Simulation summary

With r²SCAN-D4/SMD//B3LYP-D4 with no outer waters, we obtain for the aqueous conversion of [WO2(C3H2O4)2]²⁻ (distorted octahedral, singlet, ligand bound by 4 carboxyl O) to [WO2(C3H2O4)(C3H3O4)(OH)]²⁻ (octahedral, singlet, ligand bound by 3 carboxyl O, protonated at carboxyl O) (balanced by liquid water; ligand, in any protonation state: malonate) (remark: not checked against measurements) a standard Gibbs energy change at 25 °C of 13.9 kJ/mol.

Calculations on SiHF₃ on the Co/Si-terminated (110) surface of CoSi₂ with r²SCAN+rVV10//rev-vdW-DF2 (remark: the same calculation in rev-vdW-DF2 missed its lab check) yield an adsorption energy (negative if bound) of -0.29 eV and a formation energy (against HF(g), SiH4(g) and H2(g)) of -4.44 eV.

With rev-vdW-DF2, we obtain for the reaction HI* → H* + I* on Ru/Si-terminated CsCl-type RuSi(110) precovered with 5.1 I per nm² (0.97 nm² cell) (remark: this method missed its lab check on clean surfaces' barriers) an activation barrier from the adsorbed reactant of 0.21 eV.

With RPBE, we obtain for W transport along the Σ11 (113)/[11̄0] symmetric tilt grain boundary in face-centred cubic Ir (remark: the same calculation in r2SCAN missed its lab check) an energy of the substitutional W above the most stable state of W there of 0.00 eV and an energy of the pair of substitutional W and a vacancy on Ir sites above the most stable state of W there of 1.37 eV.

Calculations on polar orthorhombic (Pca21) HfO2 with Er on 6.25% of the cation sites and compensating vacancies on 1.56% of the O sites ((111) film at 0% biaxial strain, one quasi-random Hf30Er2O63 cell, uniform polarization reversal through the tetragonal structure) with r²SCAN+rVV10 (remark: not checked against measurements) yield a switching barrier of 68.7 meV per formula unit, an energy of the reversed state relative to the start, with the dopants left in place of 15.8 meV per formula unit, a spontaneous polarization (half the charge switched along c) of 49.4 μC/cm² and a spontaneous polarization (normal to the film) of 28.7 μC/cm².

With RPBE, we obtain for RhSi (P213) (B20 structure, in tension along [110], other stresses relaxed) a true tensile stress (at 1% tensile strain) of 2.16 GPa, a true tensile stress (at 2.5% tensile strain) of 5.15 GPa, a true tensile stress (at 5% tensile strain) of 9.37 GPa, a true tensile stress (at 6.2% tensile strain) of 11.1 GPa, a true tensile stress (at 7.5% tensile strain) of 12.6 GPa and a true tensile stress (at 8.1% tensile strain) of 13.3 GPa.

Calculations on the band of the N-C stretch of CH3 bonded to N (mixed with the N-C stretch of CH2 bonded to C and N; one mode per cell) at the reacting site before the step O-H* + (O)2Hf(NEtMe)2* → (O)3Hf(NEtMe)* + HNEtMe (earlier: Hf(NEtMe)4 binds at O-H and loses NEtMe as HNEtMe, then the grafted group loses NEtMe as HNEtMe to another O-H) on a-SiO₂ with 4.1 surface OH sites per nm² (1.5 nm² cell) with PBEsol (remark: not checked against measurements; one small patch, and a learned potential made the glass) yield an infrared intensity (per cell, field normal to the surface) of 12 km/mol.

With PBEsol on r²SCAN geometries, we obtain for an Sb atom inserted into amorphous Ni₆₀Nb₄₀ (relaxed from the largest voids, mean over sites) (remark: the same calculation in r2SCAN missed its lab check; a learned potential made the glass; single hops understate the barrier to diffusion) a barrier of the easiest single hop of 1.69 eV.

Calculations on the ligand transfer F* + AlCl(CH3)2 → CH3* + AlFCl(CH3), which hands CH3 to a top Al atom (originally bonded to 3 O and 3 F; already with 1 CH3 in place of as many F) on fluorinated α-Al₂O₃(0001) with 15.3 F/nm² (1.37 nm² cell) with r²SCAN+rVV10 (remark: this method missed its lab check on barriers; a lower path may exist; a surface atom is also pulled from its site; other bonds change too) yield an activation barrier (from the adsorbed state) of 1.80 eV, a transition-state energy (relative to the separated reactants) of 1.34 eV and a reverse barrier (from the adsorbed products) of 0.88 eV.

With HSE06-D3(BJ)//r²SCAN+rVV10, we obtain for the reaction Al(CH3)3(g) → Al(CH3)2* + CH3* (dissociative adsorption; the two halves go to neighbouring atoms of two dimers in one row) at whichever two nearby dimer atoms give the lowest path (bare Si and bare Si) on clean Si(001)-(2×1) surface (2.36 nm² cell) (remark: a state with two lone dangling bonds may have a lower, spin-polarized form; its k-points omit Γ, so the gap may be too wide) a calculated gap of the thin slab with its surface states (with the products adsorbed) of 0.89 eV.

Calculations on a surface Hf atom (bonded to 5 O and 2 F, and to F of the adsorbate; 1.3 Å below the adsorbate-free surface's top heavy atom) beside reacted NF3 (split into NO (with O from the slab, with no bond to the surface) and 3 × F (on Hf)) on surface-fluorinated monoclinic HfO₂(001) bearing 7.6 bridging fluorine atoms per square nanometer (coverage 0.95 per nm²) with HSE06 ΔSCF on r²SCAN+rVV10 geometries (remark: its lab check passed, but had no case like this; one of several forms of this termination; the surface is metastable, as it has a lower form; other products may be lower; less sure for a transition metal in a compound) yield a core-level Hf 4f7/2 binding-energy shift (relative to the substrate's own line) of 0.47 eV.

With PBEsol ΔSCF on r²SCAN+rVV10 geometries, we obtain for a surface Ga atom (bonded to 3 N, and to O of the adsorbate; 0.1 Å above the adsorbate-free surface's top heavy atom) beside reacted RuO4 (split into O3Ru (on Ga and N) and O (on Ga)) on clean GaN(101̄0) slab (coverage 1.01 per nm²) (remark: its lab check passed, but had no case like this; other products may be lower; less sure, as electrons probably drifted into a level that the hole pulls down) a core-level Ga 2p3/2 binding-energy shift (relative to the substrate's own line) of 0.72 eV.